According to r²SCAN, a N-for-O substitution paired with an O vacancy (N_{O}–V_{O}) in β-Ga2O3 (charge +1, on the Ga site with 4 O at 1.84 to 1.87 Å, the O site with 4 Ga at 1.87 to 2.08 Å and the O site with 4 Ga at 1.87 to 2.08 Å, atom: Ga with 4 O at 1.87 to 2.17 Å and 1 N at 1.94 Å, 1.9 Å from the defect) has a Ga Bader charge q (ground state) of 1.87 e and a shift in the QTAIM atomic charge of Ga from its value in the defect-free crystal of -0.13 e.

According to r²SCAN on r²SCAN+rVV10 geometries, a surface Ga atom (bonded to 3 O, and to W of the adsorbate; 1.8 Å below the adsorbate-free surface's top heavy atom) beside intact adsorbed W(CO)6 on bare amorphous InGaZnO4 (coverage 0.86 per nm²) (remark: one small patch, and a learned potential made the glass; a bond of the surface opens) has a ground-state QTAIM charge of Ga of 1.47 e and a q_Bader(Ga) with the core hole (hole charge included) of 1.63 e.

According to r²SCAN, a P-for-N substitution paired with an interstitial H atom (P_{N}–H_{i}) in hexagonal GaN (q = +1) has a net Bader charge of one gallium atom located 3.2 Å from the centre of the defect of 1.46 e, a mean Bader charge on 2 Ga atoms at 3.5 Å from the defect centre of 1.63 e, a net Bader charge of one nitrogen atom located 3.8 Å from the centre of the defect of -1.63 e and a mean Bader charge on 2 N atoms at 4.0 Å from the defect centre of -1.60 e.

At the r²SCAN on r²SCAN+rVV10 geometries level, a surface Ga atom (bonded to 3 As, and to C of the adsorbate; 0.1 Å below the adsorbate-free surface's top heavy atom) beside reacted InMe3 (split into C2H6In (on As) and CH3 (on Ga)) on pristine GaAs (110) facet (adsorbate coverage of 0.74 per nm²) (remark: other products may be lower) shows a ground-state QTAIM charge of Ga of 0.89 e and a q_Bader(Ga) with the core hole (hole charge included) of 0.89 e.

According to rev-vdW-DF2, one Ga atom on free-standing monolayer 1H-TaS2 with two S vacancies, one in each face and as close as they can be (where it lands) has a Bader charge on the Ga atom of 0.42 e, a Hirshfeld magnetic moment of Ga of 0.00 Bohr magnetons, a total magnetic moment of 0 Bohr magnetons and a shortest Ga-Ta distance of 2.79 angstrom.

According to r²SCAN on r²SCAN+rVV10 geometries, a Ga atom (in C2H6Ga; bonded to 2 C, and to 2 Al of the surface) of reacted GaMe3 (split into C2H6Ga (on Al) and CH3 (on Al)) on adsorbate-free Al(111) (adsorbate coverage of 0.91 per nm²) (remark: other products may be lower) has a ground-state QTAIM charge of Ga of 0.36 e, a q_Bader(Ga) with the core hole (hole charge included) of 0.07 e and a number of electrons gained by the adsorbate on core-hole formation from Bader analysis, which overestimates the charge transfer of 1.21.

At the r²SCAN+rVV10 level, a lone Ga atom on a free-standing graphene membrane with a divacancy, 4 of its perimeter carbon atoms being replaced by N (adsorbed state, relaxed) shows a Bader charge on the Ga atom of 1.72 e, a Hirshfeld magnetic moment of Ga of 0.00 Bohr magnetons, a total magnetic moment of 0 Bohr magnetons and a shortest Ga-N distance of 1.91 angstrom.

At the r²SCAN+rVV10 level, single gallium adatom on a suspended hexagonal SiO2 bilayer without defects (adsorbed state, relaxed) shows a Bader charge on the Ga atom of 0.17 e, a Hirshfeld magnetic moment of Ga of 0.62 Bohr magnetons, a total magnetic moment of 1 Bohr magnetons, a shortest Ga-O distance of 2.89 angstrom and a shortest Ga-Si distance of 3.48 angstrom.

At the r²SCAN on r²SCAN+rVV10 geometries level, a Ga atom (bonded to 3 C, and to O of the surface) of intact adsorbed GaMe3 on α-cristobalite SiO2 (101) with a trimethylsiloxy grafting density of 2.4 nm⁻² and a surface OH density of 2.4 nm⁻² (adsorbate coverage of 0.61 per nm²) (remark: one of several forms of this termination) shows a ground-state QTAIM charge of Ga of 1.31 e, a q_Bader(Ga) with the core hole (hole charge included) of 1.59 e and a number of electrons gained by the adsorbate on core-hole formation from Bader analysis, which overestimates the charge transfer of 0.14.

According to r²SCAN+rVV10, Ga/1T-TiS2 monolayer with one upper-face S monovacancy (one Ga atom, no substrate) (adsorption site on approach from below) has a Bader charge on the Ga atom of 0.69 e, a Hirshfeld magnetic moment of Ga of 0.00 Bohr magnetons, a total magnetic moment of 3 Bohr magnetons and a shortest Ga-S distance of 2.63 angstrom.

According to r²SCAN on r²SCAN+rVV10 geometries, a Ga atom (bonded to 3 Cl, and to O of the surface) of intact adsorbed GaCl3 on hydroxylated α-Al2O3(0001) surface with 15.3 bridging OH groups per nm² (adsorbate coverage of 0.73 per nm²) has a ground-state QTAIM charge of Ga of 1.68 e, a q_Bader(Ga) with the core hole (hole charge included) of 1.99 e and a number of electrons gained by the adsorbate on core-hole formation from Bader analysis, which overestimates the charge transfer of 0.19.

At the r²SCAN level, an Ga atom occupying an Ta site in amorphous Ta4N5 (site average) (remark: a learned potential made the glass) shows a Bader charge on the Ga atom of 1.17 e, an atoms-in-molecules (AIM) volume of Ga of 11.2 Å3, a local moment on the Ga atom of 0.0 Bohr magnetons and a d_NN of Ga of 1.92 angstrom.